Computed values

1. Br12Cd3Cs4Pb in Im-3m, #229: PET-OMat-S (machine-learned potential) polycrystalline transverse sound velocity 1.439 km/s, θD from the mean sound velocity 143.5 K
2. cubic indium(III) nitride(110), 10.6 Å thick layer: BLYP IP 4.94 eV
3. Al2Ni3Sb2(010) in Cm, #8, 3.9 Å thick layer: DFT-PBE specific surface energy 1.11 J/m²
4. B2AsSb in R3m: DFT (LDA) (remark: doubtful: the k-points may have missed a band edge, or a crossing of bands) calculated largest Eg near the Fermi energy 0.761 eV, calculated ε(lowest unoccupied) − ε(highest occupied) 0.761 eV
5. In2Ga4Se3S3 in Cm: HSE06@PBE calculated band gap 1.73 eV
6. delafossite copper indium oxide(10-10) in R-3m, #166, 5.7 Å thick layer: DFT-PBEsol mean nearest-neighbor separation 1.858 Å, distance between the top and bottom atomic planes of the slab 5.207 Å, shortest interatomic distance 1.723 Å
7. fluorite-type lutetium dihydride(110) in Fm-3m, #225, 8.8 Å thick layer: DFT-PBE density of states within about 0.2 eV of the Fermi energy 0.237 states/eV per atom
8. GaN2Sc(11-20) in P3m1, #156, 5.0 Å thick layer: DFT-PBEsol electron affinity (EA) 2.91 eV